[SevenNet-0 (machine-learned potential)] dicobalt boride (Co2B) [I4/mcm, No. 140], (101) surface, 8.1 Å thick film: surface energy = 2.3 J m⁻²
[DFT-PBEsol] Al2CoNi [P4/mmm, No. 123], (110) surface, 4.0 Å thick film: surface energy = 2.2 J m⁻²
[DFT-PBEsol] Al3In2P5 [Imm2, No. 44], (100) surface, 8.0 Å thick film: surface energy = 0.8 J m⁻²
[DFT-r2SCAN] CuO [P42/mmc], (101) surface, 7.6 Å film: surface energy = 0.8 J m⁻²
[DFT-PBE] indium gallium zinc oxide (InGaZnO4) [R3m, No. 160], (11-20) surface, 8.2 Å thick film (remark: doubtful: it includes the strain energy of another functional's geometry): surface energy = 1.1 J m⁻²
[DFT-PBEsol] InBAlAs3 [Imm2], (100) surface, 5.7 Å film: surface energy = 0.7 J m⁻²
[RPBE] marcasite iron ditelluride [Pnnm, No. 58], (010) surface, 6.3 Å thick film (remark: doubtful: it includes the strain energy of another functional's geometry): surface energy = 0.6 J m⁻²
[PET-OMat-S (machine-learned potential)] layered hexagonal AlN [P63/mmc], (0001) surface, 14.6 Å film: surface energy = 0.7 J m⁻²
[PBE+D3(BJ)] BaBiBrO2 [I4mm, No. 107], (100) surface, 8.1 Å thick film: surface energy = 0.8 J m⁻²
[DFT-PBE] MoN2Zr [P-6m2, No. 187], (11-20) surface, 3.7 Å thick film: surface energy = 1.4 J m⁻²
[WC] MoSi6W2 [C2/m, No. 12], (100) surface, 11.7 Å thick film (remark: doubtful: it includes the strain energy of another functional's geometry): surface energy = 2.7 J m⁻²
[DFT-PBE] CrN2Ti [P4/mmm, No. 123], (110) surface, 8.3 Å thick film (remark: doubtful: it includes the strain energy of another functional's geometry): surface energy = 1.1 J m⁻²
[DFT-r2SCAN] β-Ge3N4 [P63/m], (0001) surface, 7.7 Å film (remark: doubtful: it includes the strain energy of another functional's geometry): surface energy = 2.3 J m⁻²
[DFT-PBEsol] AsNbSi [P4/nmm, No. 129], (100) surface, 5.2 Å thick film: surface energy = 2.2 J m⁻²
[DFT-r2SCAN] AgIn3Na2S6 [C2/m, No. 12], (010) surface, 17.0 Å thick film: surface energy = 0.6 J m⁻²
[DFT-PBEsol] pyrite-type palladium diantimonide, (001) surface, 12.9 Å thick film: surface energy = 0.7 J m⁻²
[DFT-PBE] CdPt2Sn [P-6m2, No. 187], (11-20) surface, 8.3 Å thick film: surface energy = 0.9 J m⁻²
[DFT-PBEsol] α-lithium aluminium oxide, (11-20) surface, 7.0 Å thick film: surface energy = 2.2 J m⁻²
[DFT-PBE] ZnO [F-43m], (110) surface, 4.9 Å film: surface energy = 0.9 J m⁻²
[PET-MAD-S 1.6 (machine-learned potential)] zinc silicon nitride (ZnSiN2) [P3m1, No. 156], (11-20) surface, 13.8 Å thick film: surface energy = 1.1 J m⁻²
[PET-MAD-S 1.6 (machine-learned potential)] Al2N5Sc3 [Immm, No. 71], (010) surface, 8.8 Å thick film: surface energy = 1.3 J m⁻²
[DFT-PBE] CdHgS2 [Pmn2_1, No. 31], (110) surface, 14.6 Å thick film: surface energy = 0.2 J m⁻²
[DFT-PBE] AlAs2Ga3P2 [Cm, No. 8], (010) surface, 9.8 Å thick film (remark: doubtful: it includes the strain energy of another functional's geometry): surface energy = 0.7 J m⁻²
[DFT-PBE] CoPW [Pnma, No. 62], (010) surface, 3.8 Å thick film: surface energy = 2.2 J m⁻²
[DFT-PBEsol] BiSb3 [R3m], (11-20) surface, 4.4 Å film: surface energy = 0.3 J m⁻²
[DFT-PBEsol] α-Ta2C [P-3m1], (10-10) surface, 10.7 Å film: surface energy = 3.9 J m⁻²
[DFT-PBEsol] Li2AgIn [F-43m], (110) surface, 4.6 Å film: surface energy = 0.8 J m⁻²
[DFT-PBEsol] HfN3Zr2 [P-3m1, No. 164], (10-10) surface, 5.5 Å thick film: surface energy = 2.9 J m⁻²
[PET-OMAD-S (machine-learned potential)] delta′-niobium(III) nitride [P6_3/mmc, No. 194], (11-20) surface, 7.4 Å thick film: surface energy = 2.5 J m⁻²
[DFT (LDA)] L12 FeNi3, (111) surface, 10.2 Å thick film (remark: doubtful: it includes the strain energy of another functional's geometry): surface energy = 2.6 J m⁻²
[DFT-PBEsol] B19 AuTi martensite, (110) surface, 4.9 Å thick film: surface energy = 1.7 J m⁻²
[DFT (LDA)] β-tritin tetranitride [P6_3/m, No. 176], (0001) surface, 5.2 Å thick film (remark: doubtful: it includes the strain energy of another functional's geometry): surface energy = 1.9 J m⁻²